[a model fitted to full electron-phonon transport (PBEsol, on bands fitted to HSE06's)] SiC in Pnnm, carriers: holes: best power factor with holes, as a mean over directions, by a model fitted to full matrix elements = 40 μW/(cm K²)